{"formula": "the reaction SiCl2F2* → SiClF2* + Cl* on Ni/Si-terminated NiSi(010) (axes b < a < c)", "xc": "optB88-vdW//rev-vdW-DF2", "remark": "the same calculation in rev-vdW-DF2 missed its lab check", "activation barrier from the adsorbed reactant [eV]": 0.45, "energy of the transition state relative to the gas-phase reactant [eV]": 0.03}
{"formula": "hydrogen transfer from adsorbed CH3CH2CH2CH2 to the Si-terminated TiSi(210) surface (b < c < a setting) to form adsorbed CH3CH2CH2CH", "xc": "RPBE//rev-vdW-DF2", "remark": "the barrier may be too low, as DFT didn't follow the whole path", "activation barrier from the adsorbed reactant [eV]": 0.84}
{"formula": "the reaction SiH3CH3* → CH3* + SiH3* on Si-terminated tetragonal MoSi2(112) precovered with 2.4 (CH3)3CN per nm²", "case": "1.65 nm² cell", "xc": "rev-vdW-DF2", "remark": "this method missed its lab check on clean surfaces' barriers; a structure isn't fully relaxed; the barrier may be too low, as DFT didn't follow the whole path", "activation barrier from the adsorbed reactant [eV]": 1.86, "reverse activation barrier from the separately adsorbed products [eV]": 2.29, "energy of the transition state relative to the gas-phase reactant [eV]": 1.56}
{"formula": "dissociation of adsorbed CCHCHC to adsorbed CHCHC and C on the Ru(0001) surface with atomic oxygen preadsorbed at a coverage of 9.8 nm⁻²", "case": "A = 1.02 nm²", "xc": "r2SCAN+rVV10//rev-vdW-DF2", "remark": "the same calculation in rev-vdW-DF2 missed its lab check on clean surfaces' barriers; the barrier may be too high, as the path starts above the reactants' lowest state", "activation barrier from the adsorbed reactant [eV]": 2.15, "reverse activation barrier from the separately adsorbed products [eV]": 0.98, "energy of the transition state less that on the clean surface, both relative to the gas [eV]": 2.49}